HSE06 gives the (N_O–Al_Hf) defect complex in monoclinic HfO2 (charge +3, spin 1/2, on the O site with 3 Hf at a mean 2.08 Å, about C1 symmetry, nucleus: O with 1 N at 1.30 Å and 2 Hf at 2.16 to 2.38 Å, 1.3 Å from the atom with the most spin) a ¹⁷O hyperfine coupling (Axx + Ayy + Azz)/3 of -25.0 MHz, an A_dip(¹⁷O) (A∥ = A_iso + 2A_dip) of -42.4 MHz, a ¹⁷O quadrupole coupling constant of -11.6 MHz, an electric field gradient asymmetry parameter of 0.48, a local spin population from Voronoi analysis of 0.235 electrons and a s-orbital spin population in the atom's PAW sphere of 0.004 electrons.

HSE06 gives P_Al in α-Al2O3 in R-3c, #167 (charge -3, spin 1/2, about C1 symmetry, nucleus: O with 3 Al at 1.78 to 1.92 Å and 1 P at 1.94 Å, 1.94 Å from the atom with the most spin) (remark: this charge is never the stable one) a ¹⁷O hyperfine coupling (Axx + Ayy + Azz)/3 of -26.8 MHz, an A_dip(¹⁷O) (A∥ = A_iso + 2A_dip) of -8.49 MHz, a ¹⁷O quadrupole coupling constant of -1.66 MHz, an electric field gradient asymmetry parameter of 0.34, a local spin population from Voronoi analysis of 0.056 electrons and a s-orbital spin population in the atom's PAW sphere of 0.003 electrons.

HSE06 predicts that Fe on Ti's site in rutile TiO2 in P42/mnm (charge 0, spin 2, about D2h symmetry, nucleus: O with 3 Ti at 1.95 to 1.96 Å, 4.54 Å from the atom with the most spin, mean of 2 alike) has a ¹⁷O hyperfine coupling (Axx + Ayy + Azz)/3 of -0.41 MHz, an A_dip(¹⁷O) (A∥ = A_iso + 2A_dip) of -0.22 MHz, a ¹⁷O quadrupole coupling constant of 1.60 MHz, an electric field gradient asymmetry parameter of 0.70, a local spin population from Voronoi analysis of 0.003 electrons and a p-orbital spin population in the atom's PAW sphere of 0.001 electrons.

HSE06 predicts that the (H_i–C_O) defect complex in low quartz (SiO2) (charge 0, spin 1/2, about C1 symmetry, nucleus: O with 2 Si at 1.61 to 1.62 Å, 2.85 Å from the atom with the most spin) has a ¹⁷O hyperfine coupling (Axx + Ayy + Azz)/3 of -2.85 MHz, an A_dip(¹⁷O) (A∥ = A_iso + 2A_dip) of -3.53 MHz, a ¹⁷O quadrupole coupling constant of -5.19 MHz, an electric field gradient asymmetry parameter of 0.25, a local spin population from Voronoi analysis of 0.020 electrons and a p-orbital spin population in the atom's PAW sphere of 0.015 electrons.

DD-PBE0 on HSE06 geometries predicts that the (O_i–Al_Si) defect complex in beta-Si3N4 (charge +1, spin 1, about C1 symmetry, nucleus: O with 1 N at 1.45 Å and 1 Al at 1.92 Å, part of the defect, 3.63 Å from the atom with the most spin) has a ¹⁷O hyperfine coupling (Axx + Ayy + Azz)/3 of -17.7 MHz, an A_dip(¹⁷O) (A∥ = A_iso + 2A_dip) of -36.2 MHz and a local spin population from Voronoi analysis of 0.413 electrons.

HSE06 gives Fe on Sn's site in rutile SnO2 in P42/mnm (charge 0, spin 2, about D2h symmetry, nucleus: O with 1 Fe at 1.91 Å and 2 Sn at 2.11 to 2.12 Å, 1.91 Å from the atom with the most spin, mean of 4 alike) a ¹⁷O hyperfine coupling (Axx + Ayy + Azz)/3 of -6.14 MHz, an A_dip(¹⁷O) (A∥ = A_iso + 2A_dip) of 3.09 MHz, a ¹⁷O quadrupole coupling constant of 7.26 MHz, an electric field gradient asymmetry parameter of 0.59, a local spin population from Voronoi analysis of -0.005 electrons and a s-orbital spin population in the atom's PAW sphere of 0.003 electrons.

HSE06 predicts that Mg_Zr in monoclinic ZrO2 (charge -1, spin 1/2, about C1 symmetry, nucleus: O with 2 Zr at 1.99 to 2.02 Å and 1 Mg at 2.14 Å, 2.76 Å from the atom with the most spin) (remark: this charge is never the stable one) has a ¹⁷O hyperfine coupling (Axx + Ayy + Azz)/3 of -3.50 MHz, an A_dip(¹⁷O) (A∥ = A_iso + 2A_dip) of -4.04 MHz, a ¹⁷O quadrupole coupling constant of 1.09 MHz, an electric field gradient asymmetry parameter of 0.15, a local spin population from Voronoi analysis of 0.021 electrons and a s-orbital spin population in the atom's PAW sphere of 0.001 electrons.

PBEsol on HSE06 geometries predicts that Cu_Ti in tetragonal SrTiO3 in I4/mcm, #140 (charge -1, spin 1, about C1 symmetry, nucleus: O with 2 Ti at 1.97 Å and 2 Sr at 2.67 to 2.73 Å, 5.84 Å from the atom with the most spin) (remark: some of the distortion may be the host's own) has a ¹⁷O hyperfine coupling (Axx + Ayy + Azz)/3 of -2.76 MHz, an A_dip(¹⁷O) (A∥ = A_iso + 2A_dip) of -1.10 MHz, a ¹⁷O quadrupole coupling constant of -0.94 MHz and a local spin population from Voronoi analysis of 0.013 electrons.

PBEsol on HSE06 geometries gives V_O in zircon (ZrSiO4) (charge -1, spin 1/2, about Cs symmetry, nucleus: O with 1 Si at 1.61 Å and 2 Zr at 2.21 to 2.26 Å, 2.26 Å from the atom with the most spin) a ¹⁷O hyperfine coupling (Axx + Ayy + Azz)/3 of 3.52 MHz, an A_dip(¹⁷O) (A∥ = A_iso + 2A_dip) of -0.70 MHz and a local spin population from Voronoi analysis of 0.017 electrons.

r²SCAN on HSE06 geometries gives F on O's site next to interstitial F in InGaZnO4 in P2/m (Ga and Zn ordered in rows, charge +1, spin 1/2, on the O site with 2 Ga and 2 Zn at a mean 1.99 Å, about C1 symmetry, nucleus: O with 1 Ga at 1.81 Å and 2 Zn at 2.11 to 2.13 Å, with the most spin) (remark: in a test radical the isotropic part was over 25% off the all-electron value) a ¹⁷O hyperfine coupling (Axx + Ayy + Azz)/3 of -72.5 MHz and an A_dip(¹⁷O) (A∥ = A_iso + 2A_dip) of -73.3 MHz.

PBEsol on HSE06 geometries gives Ru_Zn in ZnO (charge +3, spin 1/2, about Cs symmetry, nucleus: O with 1 Ru at 1.77 Å and 2 Zn at 2.17 Å, 1.77 Å from the atom with the most spin) a ¹⁷O hyperfine coupling (Axx + Ayy + Azz)/3 of -5.89 MHz, an A_dip(¹⁷O) (A∥ = A_iso + 2A_dip) of -25.4 MHz and a local spin population from Voronoi analysis of 0.156 electrons.

HSE06 gives the (O_i–H_i) defect complex in cubic In2O3 (charge 0, spin 1/2, about C1 symmetry, nucleus: O with 4 In at 2.16 to 2.22 Å, 2.52 Å from the atom with the most spin) (remark: this charge is never the stable one) a ¹⁷O hyperfine coupling (Axx + Ayy + Azz)/3 of -23.2 MHz, an A_dip(¹⁷O) (A∥ = A_iso + 2A_dip) of -16.4 MHz, a ¹⁷O quadrupole coupling constant of -1.10 MHz, an electric field gradient asymmetry parameter of 0.67, a local spin population from Voronoi analysis of 0.092 electrons and a s-orbital spin population in the atom's PAW sphere of 0.004 electrons.

HSE06 predicts that the (V_Si–V_N) defect complex in sinoite (Si2N2O) (charge 0, spin 1/2, about C1 symmetry, nucleus: O with 2 Si at 1.63 Å, 2.62 Å from the atom with the most spin) has a ¹⁷O hyperfine coupling (Axx + Ayy + Azz)/3 of -7.17 MHz, an A_dip(¹⁷O) (A∥ = A_iso + 2A_dip) of -7.66 MHz, a ¹⁷O quadrupole coupling constant of -5.25 MHz, an electric field gradient asymmetry parameter of 0.18, a local spin population from Voronoi analysis of 0.041 electrons and a s-orbital spin population in the atom's PAW sphere of 0.001 electrons.

r²SCAN on HSE06 geometries gives O_i in cubic Y2O3 in Ia-3, #206 (charge +1, spin 1/2, about C1 symmetry, nucleus: O with 1 O at 1.32 Å and 3 Y at 2.31 to 2.60 Å, 1.32 Å from the atom with the most spin) (remark: in a test radical the isotropic part was over 25% off the all-electron value) a ¹⁷O hyperfine coupling (Axx + Ayy + Azz)/3 of -45.9 MHz and an A_dip(¹⁷O) (A∥ = A_iso + 2A_dip) of -63.1 MHz.

PBEsol on HSE06 geometries gives V_Si in hafnon (HfSiO4) (charge +1, spin 3/2, about Cs symmetry, nucleus: O with 1 Si at 1.63 Å and 2 Hf at 2.15 to 2.31 Å, 2.19 Å from the atom with the most spin) (remark: this charge is never the stable one; a lower, rearranged state exists; the state is in doubt; the ground state is unsure) a ¹⁷O hyperfine coupling (Axx + Ayy + Azz)/3 of -25.6 MHz, an A_dip(¹⁷O) (A∥ = A_iso + 2A_dip) of -7.19 MHz and a local spin population from Voronoi analysis of 0.136 electrons.

DD-PBE0 on HSE06 geometries gives the (V_Si–O_C) defect complex in 4H-SiC (4H polytype, charge 0, spin 1, on the hexagonal site of C and the quasi-cubic site of Si, about Cs symmetry, nucleus: O with 3 Si at 1.83 Å, part of the defect, 3.49 Å from the atom with the most spin) a ¹⁷O hyperfine coupling (Axx + Ayy + Azz)/3 of 0.83 MHz, an A_dip(¹⁷O) (A∥ = A_iso + 2A_dip) of 0.14 MHz, a ¹⁷O quadrupole coupling constant of 6.85 MHz and a local spin population from Voronoi analysis of 0.003 electrons.